Calculated properties

With r2SCAN, we obtain for Tl3Cr2SbO6 (C2/m) a largest spin moment on one atom of 2.900 μB.

With PET-OMAD-S (machine-learned potential), we obtain for Ti3Pt3Ge2Si (I-4m2) (+4.5% biaxial strain in the (001) plane, other dimensions held) an energy relative to the unstrained cell of 68.07 meV/atom and a mean in-plane stress, positive in tension of 12.93 GPa.

With Stillinger-Weber (force field), we obtain for Cd5HgSe6 (Cm, #8) (+1.2% uniaxial strain along [100]) a volume of 28 Å³/atom.

Calculations on Cr2Se3 (R-3, #148) (on the lattice of Cr2S3) with LDA yield a net magnetic moment of 0.2 μB/atom.

Calculations on CuH4NiO4 (P-1, #2) with LDA (remark: doubtful: it includes the strain energy of another functional's geometry) yield a formation energy of -1.0 eV/atom.

Calculations on CaCdBr4 (P2/m, #10) with PBE+D4 yield a bulk modulus of 17 GPa.

Calculations on C15 Laves phase BaPt2 with PBE yield a Poisson's ratio (Hill average) of 0.335, a longitudinal speed of sound in a polycrystal of 3.389 km/s, a transverse speed of sound in a polycrystal of 1.689 km/s and an elastic Debye temperature of 201.9 K.

Calculations on ThOS (P4/nmm, #129) with SevenNet-l3i5 (machine-learned potential) yield an elastic constant C44 of 49.40 GPa, a Poisson's ratio (Hill average) of 0.308, a longitudinal speed of sound in a polycrystal of 4.829 km/s, a transverse speed of sound in a polycrystal of 2.542 km/s and an elastic Debye temperature of 323.2 K.